At the ωB97M-V/C-PCM//B3LYP-D4 level, the aqueous cleavage of the Ge-O bond of Ge(OH)3-OGe(OH)3 (a cluster model of GeO2) by HF (3 further explicit waters, etchant at 1 mol/L, associative path) (remark: this method missed its lab check; the change with temperature is unreliable) shows a common logarithm of the transition-state theory (TST) rate per bond per second in 1 molar etchant at 80 °C of 6.0.

According to r²SCAN-D4/SMD//B3LYP-D4, the aqueous cleavage of the Zn-O bond of Zn(OH)(H2O)2-OZn(OH)(H2O)2 (a cluster model of an oxide of In, Ga, Zn or Sn, such as IGZO or ITO) by HF with H3O⁺ (3 more waters included explicitly, 1 mol dm⁻³ etchant with its components already associated, metal first takes up the new ligand) (remark: this method missed its lab check; the change with temperature is unreliable; the metal has fewer neighbors than in many solids, so may react far more easily than its film; the metal may hold too few waters; ωB97M-V's barriers on metals are below measured ones; forms with a further bridge, which can be much lower, were left out) has a log10 of the Eyring rate constant per bond (s⁻¹) at 80 °C and 1 M preassociated etchant of 9.0.

At the PBE0-D3(BJ)/SMD//B3LYP-D4 level, Si–Si bond rupture in aqueous medium with HF$_{2}$⁻ as the etching species (silicon represented by the cluster SiH$_{2}$(OH)–SiH$_{2}$OH) (associative pathway, 3 additional explicit waters, etchant concentration 1 mol/L) (remark: this method missed its lab check; the change with temperature is unreliable) shows a common logarithm of the transition-state theory (TST) rate per bond per second in 1 molar etchant at 80 °C of 1.1.

At the LC-ωPBE-D3(BJ)/SMD//B3LYP-D4 level, the aqueous cleavage of the B-O bond of B(OH)2-OPO(OH)2 (a cluster model of borophosphosilicate glass) by OH⁻ (associative pathway, 3 additional explicit waters, etchant concentration 1 mol/L) (remark: this method missed its lab check; the change with temperature is unreliable) shows a common logarithm of the transition-state theory (TST) rate per bond per second in 1 molar etchant at 80 °C of 8.8.

At the LC-ωPBE-D3(BJ)/SMD//B3LYP-D4 level, the Si(NHSiH$_{3}$)$_{3}$-NH$_{2}$ + N(CH$_{3}$)$_{4}$⁺/OH⁻ reaction in water (Si–N cleavage, silicon nitride cluster model) (with 3 extra water molecules treated explicitly, 1 mol L⁻¹ preassembled etchant, via an associative pathway) (remark: this method missed its lab check; the change with temperature is unreliable; ωB97M-V's Si-N barriers are far below those from measured etch rates) shows a log10 of the Eyring rate constant per bond (s⁻¹) at 80 °C and 1 M preassociated etchant of 3.6.

At the LC-ωPBE-D3(BJ)/SMD//B3LYP-D4 level, Si–Si bond rupture in aqueous medium with OH⁻ as the etching species (silicon represented by the cluster SiH$_{2}$(OH)–SiH$_{2}$F) (associative pathway, 3 additional explicit waters, etchant concentration 1 mol/L) (remark: this method missed its lab check; the change with temperature is unreliable) shows a common logarithm of the transition-state theory (TST) rate per bond per second in 1 molar etchant at 80 °C of 5.7.

According to LC-ωPBE-D3(BJ)/SMD//B3LYP-D4, the aqueous cleavage of the Si-N bond of Si(NHSiH3)(OH)2-NHSiH3 (a cluster model of silicon nitride) by F⁻ (3 further explicit waters, etchant at 1 mol/L, associative path) (remark: this method missed its lab check; the change with temperature is unreliable; ωB97M-V's Si-N barriers are far below those from measured etch rates) has a common logarithm of the transition-state theory (TST) rate per bond per second in 1 molar etchant at 80 °C of 0.5.

According to r²SCAN-D4/SMD//B3LYP-D4, the aqueous cleavage of the Si-O bond of Si(NHSiH3)2(OH)-OSiH3 (a cluster model of silicon oxynitride) by HF with H3O⁺ (3 further explicit waters, etchant at 1 mol/L, its parts already together, associative path) (remark: this method missed its lab check; the change with temperature is unreliable) has a log10 of the Eyring rate constant per bond (s⁻¹) at 80 °C and 1 M preassociated etchant of 6.6.